Relaxed structures from a DFT study of the reaction O-SiH2(NHtBu)* + MeOH → O-SiH2(OMe)* + tBuNH2 (co-reactant's ligand exchange; following O-H* + SiH2(NHtBu)2 → O-SiH2(NHtBu)* + tBuNH2; the grafted Si is bonded to one O of the surface) on α-cristobalite SiO2(101) with 4.9 single silanols per nm²

They can include metastable forms, forms that only their symmetry keeps from distorting, and reference structures, such as a clean host or a free molecule. Many lattices were held, and may come from another functional. Learned potentials proposed many of the starting structures, and made any amorphous part.

A slab (5 C, 31 H, 1 N, 65 O and 33 Si atoms), relaxed in r2SCAN+rVV10 with the first 40 atoms held:
135
Lattice="12.8567 0 0 -2.0524 12.6918 0 0 0 25" pbc="T T F"
H 7.08 2.814 6
H 3.353 5.987 6
H -0.375 9.16 6
H 8.755 12.333 6
H 1.73 0.184 6.474
H 10.859 3.357 6.474
H 7.132 6.53 6.474
H 3.405 9.703 6.474
O 5.86 1.102 7.332
O 2.133 4.275 7.332
O 11.262 7.448 7.332
O 7.535 10.621 7.332
Si 6.589 2.542 7.355
Si 2.862 5.715 7.355
Si -0.866 8.888 7.355
Si 8.264 12.061 7.355
Si 2.254 0.295 7.843
O 9.267 0.518 7.774
Si 11.383 3.467 7.843
O 5.539 3.691 7.774
Si 7.656 6.64 7.843
O 1.812 6.864 7.774
Si 3.929 9.813 7.843
O 10.941 10.037 7.774
O 0 2.816 7.898
O 9.129 5.989 7.898
O 5.402 9.162 7.898
O 1.675 12.335 7.898
Si 5.232 0.017 8.345
O 2.383 1.84 8.29
Si 1.505 3.19 8.345
O 11.512 5.013 8.29
Si 10.634 6.363 8.345
O 7.785 8.186 8.29
Si 6.907 9.536 8.345
O 4.058 11.358 8.29
O 7.806 2.577 8.414
O 4.078 5.75 8.414
O 0.351 8.923 8.414
O 9.481 12.096 8.414
Si 1.651 8.063 8.847
Si 9.111 1.722 8.852
O 10.409 2.681 8.866
Si 5.378 4.89 8.852
O 6.679 5.849 8.866
O 2.951 9.023 8.868
Si 10.78 11.238 8.855
O -0.771 12.191 8.867
O 5.199 0.623 9.849
O 1.521 3.879 9.794
O 10.676 7.016 9.818
O 6.906 10.18 9.829
O 5.198 4.284 10.341
O 1.466 7.444 10.329
O 8.96 1.159 10.36
O 10.572 10.678 10.358
O 0.184 2.147 11.227
Si 0.88 3.612 11.239
O 9.182 5.375 11.209
Si 4.591 0.441 11.339
Si 9.99 6.777 11.251
O 5.433 8.57 11.279
Si 6.253 9.971 11.288
O 1.735 11.728 11.42
O -0.21 4.759 11.581
O 8.984 7.995 11.574
O 3.596 1.663 11.706
O 5.273 11.199 11.655
Si 9.461 1.408 11.883
Si 5.691 4.527 11.866
Si 1.94 7.651 11.861
Si 11.073 10.861 11.89
O 7.16 3.912 12.129
O 3.413 7.042 12.131
O -0.325 10.21 12.094
O 10.934 0.809 12.152
O 9.572 2.98 12.241
O 5.836 6.111 12.158
O 2.063 9.218 12.215
O 2.068 3.74 12.316
Si 4.958 7.447 12.348
O -1.638 12.42 12.296
O 5.804 0.489 12.41
Si 12.494 1.142 12.384
Si 8.697 4.33 12.356
O 11.138 6.771 12.394
O 7.429 9.959 12.398
Si 1.212 10.577 12.438
Si -0.404 5.887 12.729
Si 8.748 9.092 12.743
O 8.409 0.649 12.843
Si 3.337 2.847 12.793
O 0.88 6.87 12.805
Si 5.084 12.348 12.786
O 4.645 3.804 12.862
O 10.017 10.091 12.85
O -0.1 1.859 13.827
O 8.919 5.033 13.815
O 5.164 8.02 13.862
O 1.421 11.021 13.98
H 0.841 1.954 14.073
H 9.827 4.992 14.15
H 6.081 8.155 14.15
O 8.404 8.331 14.144
O 2.84 2.304 14.221
O -0.735 5.166 14.154
H 8.707 7.417 14.231
O 4.899 11.687 14.232
H -0.403 4.266 14.268
H 2.173 10.518 14.501
H 3.709 9.135 14.697
H 3.222 1.554 14.769
H 1.161 8.261 15.112
H 1.288 12.266 15.098
H 2.591 7.222 15.261
N 3.318 9.813 15.358
H 1.263 0.009 15.747
O 3.333 0.324 15.736
Si 4.597 10.971 15.654
C 1.911 7.881 15.811
H 5.851 10.32 16.099
C 2.074 0.321 16.413
C 2.673 9.03 16.464
H 0.896 10.26 16.54
H 1.399 7.281 16.567
H 4.141 11.953 16.657
H 1.877 1.338 16.756
H 4.455 7.861 16.889
C 1.699 9.938 17.207
H 0.05 12.345 17.28
C 3.725 8.475 17.425
H 2.196 10.828 17.602
H 4.263 9.279 17.938
H 1.251 9.395 18.043
H 3.251 7.854 18.19

A slab (5 C, 31 H, 1 N, 65 O and 33 Si atoms), relaxed in r2SCAN+rVV10 with the first 40 atoms held:
135
Lattice="12.8567 0 0 -2.0524 12.6918 0 0 0 25" pbc="T T F"
H 7.08 2.814 6
H 3.353 5.987 6
H -0.375 9.16 6
H 8.755 12.333 6
H 1.73 0.184 6.474
H 10.859 3.357 6.474
H 7.132 6.53 6.474
H 3.405 9.703 6.474
O 5.86 1.102 7.332
O 2.133 4.275 7.332
O 11.262 7.448 7.332
O 7.535 10.621 7.332
Si 6.589 2.542 7.355
Si 2.862 5.715 7.355
Si -0.866 8.888 7.355
Si 8.264 12.061 7.355
Si 2.254 0.295 7.843
O 9.267 0.518 7.774
Si 11.383 3.467 7.843
O 5.539 3.691 7.774
Si 7.656 6.64 7.843
O 1.812 6.864 7.774
Si 3.929 9.813 7.843
O 10.941 10.037 7.774
O 0 2.816 7.898
O 9.129 5.989 7.898
O 5.402 9.162 7.898
O 1.675 12.335 7.898
Si 5.232 0.017 8.345
O 2.383 1.84 8.29
Si 1.505 3.19 8.345
O 11.512 5.013 8.29
Si 10.634 6.363 8.345
O 7.785 8.186 8.29
Si 6.907 9.536 8.345
O 4.058 11.358 8.29
O 7.806 2.577 8.414
O 4.078 5.75 8.414
O 0.351 8.923 8.414
O 9.481 12.096 8.414
Si 9.111 1.723 8.85
Si 1.651 8.064 8.847
O 10.409 2.682 8.865
Si 5.378 4.89 8.851
O 6.678 5.85 8.865
O 2.954 9.02 8.867
Si 10.781 11.237 8.857
O -0.773 12.192 8.866
O 5.197 0.622 9.848
O 1.524 3.878 9.794
O 10.674 7.02 9.816
O 6.907 10.18 9.829
O 5.199 4.291 10.342
O 1.461 7.443 10.326
O 8.962 1.157 10.357
O 10.576 10.675 10.359
O 0.185 2.145 11.223
Si 0.882 3.609 11.239
O 9.174 5.379 11.199
Si 9.985 6.779 11.247
Si 4.579 0.433 11.335
O 5.431 8.574 11.283
Si 6.253 9.973 11.286
O 1.743 11.718 11.423
O -0.211 4.755 11.575
O 8.978 7.995 11.576
O 3.591 1.663 11.696
O 5.273 11.202 11.651
Si 9.469 1.414 11.876
Si 5.686 4.528 11.869
Si 1.93 7.663 11.857
Si 11.091 10.853 11.89
O 7.158 3.918 12.132
O 3.402 7.038 12.126
O -0.312 10.201 12.092
O 10.938 0.813 12.152
O 9.574 2.987 12.228
O 5.829 6.114 12.169
O 2.067 9.219 12.219
O 2.065 3.735 12.322
Si 8.697 4.335 12.348
Si 4.943 7.446 12.34
O -1.636 12.415 12.293
O 5.805 0.505 12.398
Si 12.501 1.138 12.382
O 11.131 6.765 12.391
O 7.426 9.964 12.399
Si 1.221 10.593 12.493
Si -0.406 5.885 12.72
Si 8.748 9.098 12.741
O 8.414 0.658 12.838
Si 3.334 2.837 12.794
O 0.873 6.87 12.8
O 10.021 10.087 12.848
Si 5.084 12.37 12.759
O 4.64 3.802 12.859
O -0.093 1.856 13.825
O 8.928 5.037 13.807
O 5.143 8.031 13.862
O 1.456 11.006 14.005
H 0.848 1.937 14.076
H 9.841 5 14.132
O -0.733 5.162 14.147
H 6.065 8.157 14.136
O 8.387 8.339 14.143
O 2.854 2.284 14.222
H 8.705 7.432 14.237
O 4.908 11.708 14.219
H -0.405 4.259 14.253
H 3.747 9.131 14.634
H 3.224 1.494 14.738
H 2.474 10.319 14.692
H 1.141 8.263 15.049
H 1.347 12.191 14.967
H 2.567 7.211 15.142
N 3.308 9.8 15.284
O 3.365 0.255 15.638
Si 4.606 11 15.624
C 1.902 7.858 15.721
H -0.679 12.326 15.713
H 5.803 10.264 16.074
C 2.109 0.188 16.307
C 2.675 8.982 16.398
H 1.736 1.204 16.463
H 1.401 7.242 16.471
H 0.931 10.246 16.514
H 4.111 11.942 16.639
H 4.492 7.835 16.721
C 1.723 9.883 17.171
C 3.766 8.415 17.298
H 0.162 12.395 17.284
H 2.235 10.746 17.604
H 4.299 9.204 17.839
H 3.316 7.754 18.042
H 1.266 9.312 17.983

A slab (5 C, 31 H, 1 N, 65 O and 33 Si atoms), relaxed in r2SCAN+rVV10 with the first 40 atoms held:
135
Lattice="12.8567 0 0 -2.0524 12.6918 0 0 0 25" pbc="T T F"
H 7.08 2.814 6
H 3.353 5.987 6
H -0.375 9.16 6
H 8.755 12.333 6
H 1.73 0.184 6.474
H 10.859 3.357 6.474
H 7.132 6.53 6.474
H 3.405 9.703 6.474
O 5.86 1.102 7.332
O 2.133 4.275 7.332
O 11.262 7.448 7.332
O 7.535 10.621 7.332
Si 6.589 2.542 7.355
Si 2.862 5.715 7.355
Si -0.866 8.888 7.355
Si 8.264 12.061 7.355
Si 2.254 0.295 7.843
O 9.267 0.518 7.774
Si 11.383 3.467 7.843
O 5.539 3.691 7.774
Si 7.656 6.64 7.843
O 1.812 6.864 7.774
Si 3.929 9.813 7.843
O 10.941 10.037 7.774
O 0 2.816 7.898
O 9.129 5.989 7.898
O 5.402 9.162 7.898
O 1.675 12.335 7.898
Si 5.232 0.017 8.345
O 2.383 1.84 8.29
Si 1.505 3.19 8.345
O 11.512 5.013 8.29
Si 10.634 6.363 8.345
O 7.785 8.186 8.29
Si 6.907 9.536 8.345
O 4.058 11.358 8.29
O 7.806 2.577 8.414
O 4.078 5.75 8.414
O 0.351 8.923 8.414
O 9.481 12.096 8.414
Si 5.38 4.892 8.848
Si 9.109 1.721 8.853
O 10.41 2.679 8.865
O 6.679 5.851 8.867
Si 1.651 8.067 8.851
O 2.955 9.02 8.868
Si 10.775 11.237 8.851
O -0.772 12.187 8.868
O 5.25 0.62 9.842
O 1.539 3.827 9.827
O 10.674 7.014 9.819
O 6.905 10.173 9.829
O 5.198 4.299 10.339
O 10.524 10.664 10.339
O 8.94 1.161 10.358
O 1.456 7.496 10.352
O 0.119 2.129 11.236
O 9.184 5.359 11.2
Si 9.985 6.766 11.25
Si 4.609 0.415 11.307
Si 0.874 3.561 11.268
O 5.427 8.588 11.311
Si 6.253 9.987 11.292
O 1.756 11.701 11.362
O 3.609 1.654 11.601
O -0.167 4.752 11.599
O 8.971 7.973 11.581
O 5.281 11.226 11.63
Si 9.425 1.398 11.887
Si 5.684 4.544 11.864
Si 1.919 7.692 11.89
Si 11.049 10.834 11.862
O -0.341 10.179 11.987
O 10.889 0.768 12.145
O 7.149 3.93 12.135
O 3.389 7.069 12.139
O 9.561 2.97 12.242
O 5.802 6.123 12.185
O 2.032 9.247 12.317
O -1.66 12.392 12.267
O 5.765 0.461 12.434
Si 12.446 1.096 12.378
O 2.023 3.598 12.409
Si 8.695 4.326 12.354
O 11.137 6.749 12.39
Si 4.934 7.468 12.37
O 7.433 9.96 12.397
Si 1.155 10.617 12.412
Si 3.375 2.775 12.747
Si -0.398 5.883 12.737
Si 8.739 9.076 12.748
O 4.626 3.798 12.832
O 0.868 6.886 12.825
O 10.021 10.06 12.844
Si 5.064 12.329 12.81
O 8.36 0.673 12.851
O -0.16 1.785 13.838
O 8.915 5.035 13.81
O 5.094 8.028 13.896
O 1.147 11.158 13.925
O 8.4 8.323 14.15
H 0.741 1.7 14.183
O 3.076 2.071 14.185
H 9.821 4.997 14.151
O -0.724 5.162 14.164
H 8.656 7.395 14.224
H 5.967 8.336 14.185
O 4.924 11.6 14.214
H -0.399 4.259 14.275
H 1.867 11.676 14.416
H 3.719 1.419 14.491
H 3.806 9.005 14.822
H 2.405 9.882 14.885
H 2.678 6.986 15.31
H 1.158 7.898 15.354
N 3.232 9.611 15.428
O 2.902 12.21 15.449
Si 4.352 11.139 15.702
H 5.514 10.184 15.915
C 2.011 7.567 15.954
H 4.429 1.272 16.425
C 4.317 0.185 16.523
H 1.196 12.632 16.543
C 2.743 8.752 16.575
H 1.634 6.904 16.737
H 4.646 7.728 16.768
H 0.972 9.983 16.815
H 4.47 11.75 17.07
C 3.939 8.281 17.391
C 1.791 9.585 17.421
H 2.708 12.597 17.486
H 4.47 9.119 17.848
H 2.311 10.419 17.897
H 3.587 7.619 18.185
H 1.361 8.96 18.207

A slab (5 C, 31 H, 1 N, 65 O and 33 Si atoms), relaxed in r2SCAN+rVV10 with the first 40 atoms held:
135
Lattice="12.8567 0 0 -2.0524 12.6918 0 0 0 25" pbc="T T F"
H 7.08 2.814 6
H 3.353 5.987 6
H -0.375 9.16 6
H 8.755 12.333 6
H 1.73 0.184 6.474
H 10.859 3.357 6.474
H 7.132 6.53 6.474
H 3.405 9.703 6.474
O 5.86 1.102 7.332
O 2.133 4.275 7.332
O 11.262 7.448 7.332
O 7.535 10.621 7.332
Si 6.589 2.542 7.355
Si 2.862 5.715 7.355
Si -0.866 8.888 7.355
Si 8.264 12.061 7.355
Si 2.254 0.295 7.843
O 9.267 0.518 7.774
Si 11.383 3.467 7.843
O 5.539 3.691 7.774
Si 7.656 6.64 7.843
O 1.812 6.864 7.774
Si 3.929 9.813 7.843
O 10.941 10.037 7.774
O 0 2.816 7.898
O 9.129 5.989 7.898
O 5.402 9.162 7.898
O 1.675 12.335 7.898
Si 5.232 0.017 8.345
O 2.383 1.84 8.29
Si 1.505 3.19 8.345
O 11.512 5.013 8.29
Si 10.634 6.363 8.345
O 7.785 8.186 8.29
Si 6.907 9.536 8.345
O 4.058 11.358 8.29
O 7.806 2.577 8.414
O 4.078 5.75 8.414
O 0.351 8.923 8.414
O 9.481 12.096 8.414
Si 9.106 1.722 8.846
Si 5.382 4.893 8.846
Si 10.775 11.237 8.849
O 10.41 2.674 8.865
O 6.679 5.854 8.863
Si 1.651 8.065 8.85
O 2.953 9.022 8.867
O -0.773 12.187 8.869
O 1.554 3.813 9.832
O 10.692 7.021 9.815
O 6.921 10.184 9.825
O 5.214 0.608 9.854
O 8.897 1.155 10.341
O 5.225 4.295 10.335
O 1.465 7.472 10.342
O 10.528 10.652 10.335
O 9.27 5.311 11.186
Si 4.616 0.417 11.345
O 0.172 2.113 11.272
Si 0.933 3.542 11.294
Si 10.035 6.735 11.252
O 5.457 8.56 11.258
Si 6.284 9.952 11.286
O 1.756 11.705 11.42
O -0.124 4.726 11.619
O 8.993 7.915 11.603
O 3.634 1.646 11.708
O 5.304 11.171 11.673
Si 9.464 1.359 11.842
Si 5.744 4.548 11.847
Si 1.964 7.655 11.87
Si 11.068 10.802 11.851
O 10.923 0.693 11.981
O -0.32 10.147 11.965
O 7.21 3.915 12.095
O 3.44 7.036 12.093
O 9.616 2.92 12.235
O 5.886 6.129 12.156
Si 8.757 4.284 12.337
Si 4.979 7.449 12.336
O 2.081 9.217 12.271
O -1.63 12.353 12.28
O 5.826 0.447 12.421
Si 12.452 1.052 12.355
O 2.087 3.603 12.42
O 11.194 6.74 12.383
O 7.465 9.917 12.389
Si 1.179 10.556 12.406
Si -0.349 5.866 12.743
O 8.437 0.623 12.843
Si 3.448 2.81 12.836
O 4.689 3.846 12.831
O 0.926 6.86 12.825
Si 8.767 9.034 12.751
O 10.052 10.016 12.841
Si 5.114 12.323 12.795
O -0.25 1.689 13.84
O 8.978 4.993 13.793
O 5.14 8.043 13.849
O 1.208 11.046 13.957
H 9.884 4.948 14.135
H 6.049 8.192 14.15
O -0.696 5.166 14.176
O 8.418 8.302 14.165
O 3.37 2.247 14.336
H -0.308 4.296 14.334
H 8.701 7.383 14.255
O 4.968 11.658 14.253
H 0.358 1.168 14.406
H 1.951 10.615 14.521
H 2.734 1.535 14.56
H 3.727 9.381 14.701
H 0.147 12.197 14.719
O 1.718 0.273 15.112
H 2.333 7.445 15.118
H 0.958 8.545 15.302
N 3.229 9.971 15.373
Si 4.163 11.419 15.644
C 1.784 8.064 15.832
H 3.242 12.544 15.928
C 1.858 0.26 16.534
H 4.431 7.783 16.465
C 2.71 9.098 16.467
H 1.365 7.402 16.595
H 5.151 11.301 16.741
H 2.913 0.246 16.822
H 1.402 1.175 16.913
H 1.104 10.468 16.946
H -0.709 12.09 16.969
C 3.86 8.383 17.178
C 1.934 9.967 17.45
H 4.539 9.096 17.654
H 2.575 10.73 17.908
H 3.473 7.714 17.952
H 1.526 9.354 18.256

A slab (5 C, 31 H, 1 N, 65 O and 33 Si atoms), relaxed in r2SCAN+rVV10 with the first 40 atoms held:
135
Lattice="12.8567 0 0 -2.0524 12.6918 0 0 0 25" pbc="T T F"
H 7.08 2.814 6
H 3.353 5.987 6
H -0.375 9.16 6
H 8.755 12.333 6
H 1.73 0.184 6.474
H 10.859 3.357 6.474
H 7.132 6.53 6.474
H 3.405 9.703 6.474
O 5.86 1.102 7.332
O 2.133 4.275 7.332
O 11.262 7.448 7.332
O 7.535 10.621 7.332
Si 6.589 2.542 7.355
Si 2.862 5.715 7.355
Si -0.866 8.888 7.355
Si 8.264 12.061 7.355
Si 2.254 0.295 7.843
O 9.267 0.518 7.774
Si 11.383 3.467 7.843
O 5.539 3.691 7.774
Si 7.656 6.64 7.843
O 1.812 6.864 7.774
Si 3.929 9.813 7.843
O 10.941 10.037 7.774
O 0 2.816 7.898
O 9.129 5.989 7.898
O 5.402 9.162 7.898
O 1.675 12.335 7.898
Si 5.232 0.017 8.345
O 2.383 1.84 8.29
Si 1.505 3.19 8.345
O 11.512 5.013 8.29
Si 10.634 6.363 8.345
O 7.785 8.186 8.29
Si 6.907 9.536 8.345
O 4.058 11.358 8.29
O 7.806 2.577 8.414
O 4.078 5.75 8.414
O 0.351 8.923 8.414
O 9.481 12.096 8.414
Si 9.108 1.722 8.849
Si 1.643 8.066 8.85
Si 10.778 11.239 8.847
O 10.409 2.678 8.864
Si 5.378 4.893 8.86
O 6.682 5.846 8.865
O 2.957 9.01 8.869
O -0.772 12.19 8.867
O 5.288 0.634 9.834
O 1.549 3.832 9.823
O 10.698 7.005 9.818
O 6.912 10.115 9.861
O 1.357 7.506 10.336
O 10.539 10.673 10.339
O 8.937 1.158 10.353
O 5.193 4.341 10.371
O 0.138 2.103 11.2
O 9.208 5.325 11.18
Si 10.017 6.728 11.241
O 1.82 11.598 11.212
Si 4.635 0.333 11.276
Si 0.898 3.533 11.261
Si 6.297 9.874 11.338
O 5.494 8.47 11.36
O 3.59 1.525 11.604
O -0.152 4.708 11.617
O 9.005 7.937 11.573
O 5.319 11.107 11.701
Si 11.092 10.843 11.85
Si 9.434 1.378 11.878
Si 5.654 4.509 11.918
O 3.363 6.986 11.916
Si 1.898 7.648 11.853
O -0.298 10.196 11.965
O 10.903 0.758 12.121
O 7.149 3.934 12.14
O 9.548 2.945 12.266
Si 8.698 4.313 12.346
O 2.041 9.189 12.326
Si 1.223 10.592 12.348
O -1.636 12.396 12.276
O 5.784 0.361 12.417
Si 12.459 1.095 12.358
O 2.059 3.539 12.388
O 5.722 6.054 12.389
O 11.158 6.711 12.388
Si 4.838 7.417 12.414
O 7.48 9.867 12.452
Si 3.366 2.649 12.747
Si -0.383 5.841 12.75
Si 8.829 9.034 12.747
O 8.382 0.62 12.832
O 4.639 3.645 12.841
O 0.889 6.835 12.832
O 10.075 10.054 12.831
Si 5.095 12.269 12.806
O -0.164 1.812 13.808
O 8.944 5.054 13.789
O 1.343 11.332 13.779
O 4.714 8.058 13.883
H 0.745 1.764 14.144
H 9.849 4.976 14.131
H 8.858 7.277 14.106
H 3.292 0.979 14.226
O 3.016 1.905 14.156
O -0.739 5.121 14.17
O 8.686 8.23 14.169
H -0.42 4.217 14.286
O 4.97 11.624 14.27
H 1.958 10.865 14.448
H 5.429 8.028 14.588
H 3.483 9.428 14.782
H 1.542 7.934 15.153
H 6.699 5.942 15.254
H 7.303 8.23 15.303
H 0.474 9.318 15.45
N 3.072 10.116 15.421
Si 4.189 11.422 15.685
O 6.481 7.967 15.763
C 1.192 8.636 15.915
H 3.426 12.646 16.025
C 6.626 6.591 16.135
H 3.664 7.672 16.471
C 2.367 9.4 16.523
H 5.742 6.316 16.71
H 0.671 8.061 16.685
H 5.203 11.162 16.733
H 7.513 6.451 16.759
H 1.21 11.164 17.041
C 3.32 8.413 17.198
C 1.858 10.43 17.528
H 4.198 8.923 17.603
H 2.816 7.886 18.012
H 2.685 10.962 18.012
H 1.285 9.934 18.314

A slab (5 C, 31 H, 1 N, 65 O and 33 Si atoms), relaxed in r2SCAN+rVV10 with the first 40 atoms held:
135
Lattice="12.8567 0 0 -2.0524 12.6918 0 0 0 25" pbc="T T F"
H 7.08 2.814 6
H 3.353 5.987 6
H -0.375 9.16 6
H 8.755 12.333 6
H 1.73 0.184 6.474
H 10.859 3.357 6.474
H 7.132 6.53 6.474
H 3.405 9.703 6.474
O 5.86 1.102 7.332
O 2.133 4.275 7.332
O 11.262 7.448 7.332
O 7.535 10.621 7.332
Si 6.589 2.542 7.355
Si 2.862 5.715 7.355
Si -0.866 8.888 7.355
Si 8.264 12.061 7.355
Si 2.254 0.295 7.843
O 9.267 0.518 7.774
Si 11.383 3.467 7.843
O 5.539 3.691 7.774
Si 7.656 6.64 7.843
O 1.812 6.864 7.774
Si 3.929 9.813 7.843
O 10.941 10.037 7.774
O 0 2.816 7.898
O 9.129 5.989 7.898
O 5.402 9.162 7.898
O 1.675 12.335 7.898
Si 5.232 0.017 8.345
O 2.383 1.84 8.29
Si 1.505 3.19 8.345
O 11.512 5.013 8.29
Si 10.634 6.363 8.345
O 7.785 8.186 8.29
Si 6.907 9.536 8.345
O 4.058 11.358 8.29
O 7.806 2.577 8.414
O 4.078 5.75 8.414
O 0.351 8.923 8.414
O 9.481 12.096 8.414
Si 9.109 1.723 8.849
Si 10.777 11.239 8.846
O 10.41 2.677 8.864
Si 5.377 4.893 8.861
O 6.683 5.846 8.864
Si 1.644 8.065 8.851
O 2.956 9.012 8.869
O -0.772 12.188 8.868
O 5.286 0.641 9.831
O 1.545 3.834 9.822
O 10.723 7.004 9.814
O 6.897 10.106 9.87
O 1.375 7.496 10.336
O 10.518 10.673 10.333
O 8.942 1.158 10.353
O 5.192 4.348 10.375
O 0.147 2.103 11.208
O 9.205 5.328 11.158
Si 10.021 6.726 11.224
O 1.815 11.607 11.203
Si 4.628 0.342 11.272
Si 0.897 3.539 11.263
O 5.476 8.474 11.385
Si 6.297 9.866 11.357
O 9.011 7.945 11.522
O 3.585 1.531 11.605
O -0.155 4.711 11.62
Si 11.083 10.835 11.839
O 5.337 11.106 11.752
Si 9.442 1.39 11.877
Si 5.657 4.517 11.922
Si 1.898 7.649 11.858
O -0.306 10.184 11.921
O 3.359 6.986 11.963
O 10.907 0.764 12.127
O 7.154 3.94 12.131
O 9.557 2.958 12.256
Si 8.701 4.322 12.333
O 2.04 9.197 12.306
Si 1.207 10.589 12.32
O -1.64 12.386 12.271
O 5.781 0.369 12.409
Si 12.466 1.091 12.363
O 2.064 3.556 12.383
O 5.723 6.059 12.4
O 11.145 6.709 12.386
Si 4.838 7.419 12.451
O 7.484 9.835 12.469
Si 3.365 2.661 12.746
Si 8.843 9.005 12.729
O 8.385 0.642 12.834
O 4.646 3.643 12.84
Si -0.39 5.847 12.751
O 0.873 6.849 12.83
O 10.077 10.039 12.827
Si 5.097 12.296 12.82
O -0.148 1.798 13.815
O 8.958 5.075 13.768
O 1.293 11.314 13.76
O 4.728 8.062 13.922
H 8.923 7.194 14.032
H 0.767 1.761 14.138
H 9.852 4.966 14.128
O 8.741 8.145 14.121
O 2.995 1.926 14.155
O -0.746 5.131 14.173
H 3.311 1.017 14.26
H -0.408 4.236 14.304
O 4.948 11.717 14.317
H 1.917 10.855 14.418
H 5.461 8.084 14.604
H 3.558 9.514 14.866
H 7.39 8.055 15.175
H 0.682 8.958 15.186
H 1.985 7.76 15.289
N 3.064 10.201 15.445
H 5.115 0.134 15.64
H 6.763 10.269 15.643
Si 3.979 11.661 15.63
O 6.599 8.183 15.736
C 1.394 8.479 15.864
C 6.797 9.449 16.369
C 2.304 9.514 16.524
H 0.83 7.927 16.62
H 0.79 11.071 16.581
H 4.824 11.723 16.845
H 3.904 8.11 16.948
H 7.759 9.469 16.889
H 6 9.582 17.098
C 1.473 10.557 17.264
C 3.261 8.811 17.487
H 2.11 11.307 17.748
H 3.895 9.536 18.006
H 0.88 10.08 18.048
H 2.705 8.25 18.243

A slab (5 C, 31 H, 1 N, 65 O and 33 Si atoms), relaxed in r2SCAN+rVV10 with the first 40 atoms held:
135
Lattice="12.8567 0 0 -2.0524 12.6918 0 0 0 25" pbc="T T F"
H 7.08 2.814 6
H 3.353 5.987 6
H -0.375 9.16 6
H 8.755 12.333 6
H 1.73 0.184 6.474
H 10.859 3.357 6.474
H 7.132 6.53 6.474
H 3.405 9.703 6.474
O 5.86 1.102 7.332
O 2.133 4.275 7.332
O 11.262 7.448 7.332
O 7.535 10.621 7.332
Si 6.589 2.542 7.355
Si 2.862 5.715 7.355
Si -0.866 8.888 7.355
Si 8.264 12.061 7.355
Si 2.254 0.294 7.843
O 9.266 0.518 7.774
Si 11.383 3.467 7.843
O 5.539 3.691 7.774
Si 7.656 6.64 7.843
O 1.812 6.864 7.774
Si 3.929 9.813 7.843
O 10.942 10.037 7.774
O 0 2.816 7.898
O 9.129 5.989 7.898
O 5.402 9.162 7.898
O 1.675 12.335 7.898
Si 5.232 0.017 8.345
O 2.383 1.84 8.29
Si 1.505 3.19 8.345
O 11.512 5.013 8.29
Si 10.634 6.363 8.345
O 7.785 8.186 8.29
Si 6.907 9.536 8.345
O 4.058 11.358 8.29
O 7.806 2.577 8.414
O 4.078 5.75 8.414
O 0.351 8.923 8.414
O 9.48 12.096 8.414
Si 9.106 1.721 8.846
Si 5.382 4.893 8.846
Si 10.775 11.237 8.85
O 10.41 2.673 8.866
O 6.679 5.855 8.864
Si 1.651 8.065 8.85
O 2.953 9.022 8.868
O -0.772 12.187 8.87
O 1.556 3.813 9.832
O 10.692 7.021 9.815
O 6.923 10.186 9.825
O 5.214 0.609 9.854
O 8.898 1.152 10.341
O 5.223 4.295 10.334
O 1.465 7.473 10.343
O 10.53 10.652 10.335
O 9.27 5.312 11.189
Si 4.619 0.418 11.346
O 0.172 2.115 11.274
Si 0.935 3.544 11.294
Si 10.037 6.736 11.254
O 5.461 8.559 11.257
Si 6.286 9.952 11.285
O 1.759 11.705 11.422
O -0.12 4.729 11.619
O 8.996 7.917 11.605
O 3.635 1.644 11.711
O 5.305 11.17 11.672
Si 9.467 1.357 11.842
Si 5.745 4.546 11.847
Si 1.966 7.656 11.869
Si 11.071 10.803 11.851
O 10.925 0.692 11.982
O -0.317 10.147 11.964
O 7.21 3.913 12.093
O 3.442 7.036 12.089
O 9.617 2.919 12.232
O 5.887 6.127 12.155
Si 8.758 4.282 12.337
Si 4.981 7.447 12.334
O 2.084 9.218 12.271
O -1.625 12.354 12.278
O 5.831 0.449 12.419
Si 12.454 1.052 12.357
O 2.089 3.604 12.421
O 11.196 6.741 12.383
O 7.467 9.919 12.389
Si 1.181 10.556 12.407
Si -0.346 5.868 12.744
O 8.441 0.621 12.843
Si 3.449 2.809 12.838
O 4.691 3.845 12.832
O 0.929 6.862 12.827
Si 8.77 9.038 12.751
O 10.054 10.02 12.841
Si 5.117 12.323 12.795
O -0.245 1.686 13.842
O 8.976 4.986 13.795
O 5.139 8.042 13.847
O 1.209 11.045 13.958
H 9.882 4.941 14.138
H 6.047 8.192 14.15
O -0.692 5.168 14.177
O 8.42 8.31 14.167
O 3.371 2.249 14.339
H -0.299 4.301 14.338
H 8.709 7.393 14.263
O 4.968 11.657 14.251
H 0.364 1.164 14.407
H 1.948 10.613 14.523
H 2.735 1.538 14.567
H 3.726 9.374 14.7
H 0.152 12.199 14.725
O 1.721 0.271 15.122
H 2.281 7.456 15.13
H 0.931 8.581 15.358
N 3.233 9.966 15.375
Si 4.167 11.413 15.643
C 1.764 8.082 15.863
H 3.247 12.536 15.934
H 4.414 7.739 16.422
C 1.851 0.243 16.544
C 2.726 9.095 16.476
H 1.355 7.423 16.634
H 5.16 11.294 16.737
H 2.905 0.259 16.84
H 1.362 1.136 16.933
H 1.168 10.503 17.004
H -0.691 12.05 16.962
C 3.882 8.354 17.151
C 1.994 9.974 17.484
H 4.592 9.052 17.602
H 3.504 7.696 17.94
H 2.664 10.713 17.937
H 1.586 9.362 18.291
